Computed values

Calculations on a Zn atom (bonded to 5 O; 3.58 Å from the defect) at an O vacancy holding one H (charge +1; as H on metal; the missing O was bonded to 1 Ga and 3 Zn; nearest metals Ga at 1.8 Å, Zn at 2.3 Å, Zn at 2.4 Å, Zn at 2.5 Å and Zn at 3.6 Å) in amorphous gallium zinc oxide with an atomic Ga:Zn ratio of 1:2 with r²SCAN (remark: such values missed their lab check; a learned potential made the glass) yield a C_Q (e²qQ/h) of ⁶⁷Zn of 13.6 MHz and a η (EFG) of 0.63.

With r2SCAN with HSE06 band edges, we obtain for Ir on Al's site in ScAl7N8 [Cm] (an ordered alloy, on the 2a site with 4 N neighbours at a mean 1.91 Å) (remark: spin-orbit coupling matters here, and is left out; less sure for a partly filled d or f shell; an unsure finite-size correction; the host's gap may be too narrow) a (2-/3-) triple acceptor level above the valence band of 4.77 eV and a (2-/3-) triple acceptor level below the conduction band of 0.58 eV.

With LAK on r2SCAN geometries, we obtain for a Ga atom (bonded to 5 O; 3.58 Å from the defect) at an O vacancy holding two H (charge 0; as two H on metals; the missing O was bonded to 1 In, 1 Ga and 1 Zn; nearest metals Ga at 1.7 Å, Zn at 2.1 Å, In at 2.3 Å, Ga at 3.3 Å and Ga at 3.7 Å) in amorphous In-Ga-Zn-O (In:Ga:Zn = 1:4:1) (remark: such values missed their lab check; a learned potential made the glass) a NQCC C_Q for Ga-71 of 14.9 MHz.

Calculations on Y on Zr's site next to interstitial H in HfZrO4 [Pc] (polar orthorhombic phase, Hf and Zr in alternate (001) planes, charge -2) with r²SCAN yield a q_Bader(O) for one atom 2.8 Å from the defect center of -1.36 e, an average Bader charge of 2 O atoms 3.1 Å from the defect center of -1.35 e, a q_Bader(O) for one atom 3.2 Å from the defect center of -1.32 e, a q_Bader(O) for one atom 3.3 Å from the defect center of -1.35 e, an average Bader charge of 3 O atoms 3.4 Å from the defect center of -1.35 e and a q_Bader(O) for one atom 5.0 Å from the defect center of -1.33 e.

With r2SCAN+rVV10, we obtain for a gain peak (mostly the O-H stretch of weakly hydrogen-bonded OH bonded to Si; the lower in wavenumber of 2 such) in the infrared difference spectrum (after less before, reacting groups only, field normal to the surface, 20 cm-1 line width) of the step O-MoCl4* + BEt3 → O-MoEtCl3* + BEt2Cl (earlier: MoCl5 binds at O-H and loses Cl as HCl) on Q³ α-cristobalite SiO2(101) surface (4.9 SiOH nm⁻²) (1.6 nm² per periodic cell) (remark: such values missed their lab check in r2SCAN+rVV10; the product may have lower forms) a harmonic wavenumber of 3721 cm^-1.

With HISS, we obtain for an oxygen interstitial in beta-Ga2O3 (spin-polarized, total moment 0 μB at charge state 0 and 1 μB at charge state -1, not the lowest-energy structure but a metastable one at charge state 0) (remark: one charge is never the lowest (negative U)) a total mass-weighted distortion ΔQ (0/-1) of 6.21 amu^½ Å and a maximum displacement of any atom between the q = 0 and q = -1 geometries of 0.92 Å.

Calculations on a calcium atom occupying a tantalum lattice site in N5 Ta3 [Cmcm] (Wyckoff 4c, CN = 6 (N), d_avg = 2.08 Å) with r2SCAN with HSE06 band edges (remark: a lower state may be missing; not converged with the cell's size; such peaks were too low in GaN) yield a free-to-bound emission peak (radiative electron capture, initial q = +1) of 0.72 eV.

Calculations on a (001) BaTiO3/BaZrO3 perovskite SL (2 and 2 cation planes in turn, stress-free, space group Pnc2, pseudocubic axes a ≤ b) with GGA-PBEsol (remark: not checked against measurements) yield an average polar displacement of Ti along a of 0.168 Å, an average polar displacement of Ti along b of 0.168 Å and an average polar displacement of Ti along c of 0.000 Å.

Calculations on H2* -> 2 H* on Al-terminated Ni2Al3(10-11) with rev-vdW-DF2 (remark: not checked against measurements) yield a surface reaction energy ΔE, each adsorbate in its own cell of -0.80 eV.

Calculations on gaseous RuH(CH2CHCHCH2)(CH3)(CO)2 with ωB97X-D3(BJ) (remark: a species has a lower, rearranged form) yield a μ_tot of 2.15 D.

With r2SCAN+rVV10, we obtain for a parallel bilayer of MgCl2 on GaS with its upper layer shifted 1/6 of the cell's long diagonal from AbbA AbC stacking (bottom-up site labels, anion sites upper case, layers lattice-matched by strain, AbbA BcA located at 1/3) (remark: not checked against measurements) an energy measured from the AbbA BcA stacking sequence of 31.95 meV per unit cell, a spacing of the atomic planes bounding the van der Waals gap of 3.513 Å and a change in electrostatic potential from the bottom vacuum to the top vacuum of 55.7 mV.

With ωB97M-V/SMD//B3LYP-D4, we obtain for aqueous Si-Ge scission with HF as the etching species (Si(GeH3)(OH)F-GeH3 cluster for SiGe) (3 extra explicit H2O, [etchant] = 1 M, associative pathway) (remark: this method missed its lab check; ωB97M-V's barriers for Ge and SiGe are far above those from measured etch rates) a gas-phase electronic contribution to the activation free energy at 25 °C of 94.5 kJ/mol, a continuum solvation contribution to the Gibbs energy of activation at 25 °C of -86.8 kJ/mol, a zero-point vibrational energy (ZPVE) contribution to the Gibbs energy of activation at 25 °C of 3.0 kJ/mol, a thermal enthalpy contribution to ΔG‡ at 25 °C of 2.3 kJ/mol and an entropic contribution (−TΔS‡) to the Gibbs free energy of activation at 25 °C of 44.0 kJ/mol.

Calculations on bromine trapped by the titanium vacancy in Si1 Ti1 [Pnma] (Br with 4 Si and 4 Ti neighbors, host Si shifted off the regular lattice positions) with r²SCAN (remark: rough, from a coarse k-mesh) yield a relaxation volume ΔV_rel of 9.1 Å³.

With optB88-vdW//rev-vdW-DF2, we obtain for Ta(NH2)I5* dissociation to Ta(NH2)I4* + I* over ε-TaN(10-11) with N termination (remark: the same calculation in rev-vdW-DF2 missed its lab check; no saddle, as the path falls straight to the products) an E_a along the proposed path (from the adsorbed reactant) of 0.02 eV.

Calculations on a Ga atom (bonded to 4 O; 2.34 Å from the defect) at interstitial H (charge -1; as H on metal; nearest metals In at 1.8 Å, Zn at 1.9 Å, Ga at 2.3 Å, In at 2.6 Å and In at 3.5 Å) in amorphous In-Ga-Zn-O (In:Ga:Zn = 2:3:1) with r²SCAN (remark: not checked against measurements; a learned potential made the glass; usually not the lowest form at this charge; includes a lasting rearrangement of the glass; without the cell's charged background, about 0.2 eV higher per unit of positive charge; with the core hole its sign may differ) yield a Ga 1s binding energy shift in the initial-state approximation, relative to the Ga mean in the pristine film of -0.13 eV and an initial-state Ga 1s core-level binding energy shift relative to the same atom in the defect-free structure of -0.37 eV.

Calculations on a defect pair of a sulfur atom occupying an oxygen lattice site and a tantalum atom occupying a hafnium lattice site in baddeleyite-type HfO2 (charge -1, spin 1, on the O site with 3 Hf at a mean 2.08 Å, about C1 symmetry, nucleus: Hf with 6 O at 2.03 to 2.26 Å and 1 S at 2.53 Å, 3.49 Å from the atom with the most spin) with DD-PBE0 on HSE06 geometries (remark: hardly checked against measurements for such a metal; the isotropic part lacks core polarization) yield an isotropic component of the ¹⁷⁷Hf hyperfine tensor of 16.8 MHz and a ¹⁷⁷Hf dipolar HFC A_dip (A∥ = A_iso + 2A_dip) of 0.45 MHz.